Calculated properties

Task: estimate the transition-state theory on rev-vdW-DF2//r²SCAN+rVV10 result for tetrakis(dimethylamido)hafnium adsorbed on a full inhibitor layer of (3-aminopropyl)triethoxysilane (bound by APTES + H* → SiC7H18NO2* + C2H6O; 1.7 per nm²), less one molecule per cell, on amorphous HfO2 with 6.7 OH per 100 Å² of surface (lateral cell area: 1.19 nm²) (remark: not checked against measurements; one patch of a glass that a learned potential made; the reference layer relaxed to a lower form; with estimated vibrations).
Answer: Arrhenius desorption activation energy of the intact molecule at 250 °C 1.17 eV, log10 k_des (k_des in s⁻¹) for desorption of the intact molecule at 150 °C 8.4, log10 k_des (k_des in s⁻¹) for desorption of the intact molecule at 250 °C 11.0 and log10 k_des (k_des in s⁻¹) for desorption of the intact molecule at 350 °C 12.8

Task: estimate the r²SCAN+rVV10 result for MoF6 adsorbed on a full inhibitor layer of (dimethylamino)trimethylsilane (bound by SiMe3(NMe2) → SiC5H14N* + ½ H2; 2.0 per nm²) on W(110) (clean surface) (lateral cell area: 1.48 nm²).
Answer: closest F···W contact, F of the molecule to W of the surface 2.07 Å, elevation of the precursor's Mo above the highest non-hydrogen atom of the undisturbed layer -0.6 Å and net QTAIM (Bader) charge of the adsorbed species -1.55 e